Calculated properties

According to ωB97M-V/SMD//B3LYP-D4 with 12 explicit outer waters, the complexation equilibrium [Fe(C₃H₂O₄)(H₂O)₄](aq) + C₃H₂O₄²⁻(aq) ⇌ [Fe(C₃H₂O₄)₂(H₂O)₂]²⁻(aq) + 2 H₂O (ligand, in any protonation state: malonate) (remark: this method missed its lab check; the method's mean absolute error on like measurements is 2.5 log units) has a log K for binding at 25 °C of 4.5 and a standard reaction Gibbs energy at 25 °C of -25.7 kJ mol⁻¹.
At the LC-ωPBE-D3(BJ)/SMD//B3LYP-D4 with no outer waters level, ligand substitution in water (C₂O₄²⁻ + [Ti(H₂O)₆]³⁺ ⇌ [Ti(C₂O₄)(H₂O)₄]⁺ + 2 H₂O) (ligand, in any protonation state: oxalate) (remark: the same calculation in ωB97M-V/SMD missed its lab check; the method's mean absolute error on like measurements is 10.4 log units) shows a log K for binding at 25 °C of 23.9.
According to r2SCAN-D4/SMD//B3LYP-D4 with no outer waters, the aqueous equilibrium [Ga(C2H3O2)2(H2O)4]⁺ + C2H3O2⁻ ⇌ [Ga(C2H3O2)3(H2O)3] + H2O (ligand, in any protonation state: acetate) (remark: the same calculation in ωB97M-V/SMD missed its lab check; the method's mean absolute error on like measurements is 10.1 log units) has a log K for binding at 25 °C of 10.4.
At the r2SCAN-D4/SMD//B3LYP-D4 with 12 explicit outer waters level, [Au(H₂O)₂]⁺(aq) + Br⁻(aq) ⇌ [AuBr(H₂O)](aq) + H₂O (remark: the same calculation in ωB97M-V/SMD missed its lab check; the method's mean absolute error on like measurements is 2.9 log units) shows a log K for binding at 25 °C of 9.2.
At the r2SCAN-D4/SMD//B3LYP-D4 with no outer waters level, the aqueous equilibrium [Ce(H2O)9]⁴⁺ + C10H12N2O8⁴⁻ ⇌ [Ce(C10H12N2O8)(H2O)2] + 7 H2O (ligand, in any protonation state: ethylenediaminetetraacetate) (remark: the same calculation in ωB97M-V/SMD missed its lab check; the method's mean absolute error on like measurements is 10.1 log units) shows a log K for binding at 25 °C of 73.8.
At the PBE0-D3(BJ)/SMD//B3LYP-D4 with no outer waters level, the aqueous equilibrium [Co(C5H7O2)(H2O)4]⁺ + C5H7O2⁻ ⇌ [Co(C5H7O2)2(H2O)2] + 2 H2O (ligand, in any protonation state: acetylacetonate) (remark: the same calculation in ωB97M-V/SMD missed its lab check; the method's mean absolute error on like measurements is 10.0 log units) shows a log K for binding at 25 °C of 12.2.
According to LC-ωPBE-D3(BJ)/SMD//B3LYP-D4 with no outer waters, the aqueous equilibrium [Cu(H2PO4)2(H2O)4] + H2PO4⁻ ⇌ [Cu(H2PO4)3(H2O)2]⁻ + 2 H2O (ligand, in any protonation state: phosphate) (remark: the same calculation in ωB97M-V/SMD missed its lab check; the method's mean absolute error on like measurements is 10.4 log units) has a log K for binding at 25 °C of 7.3.
According to r2SCAN-D4/SMD//B3LYP-D4 with no outer waters, the aqueous equilibrium [ScCl(H2O)5]²⁺ + Cl⁻ ⇌ [ScCl2(H2O)5]⁺ (remark: the same calculation in ωB97M-V/SMD missed its lab check; the method's mean absolute error on like measurements is 10.1 log units) has a log K for binding at 25 °C of 6.4.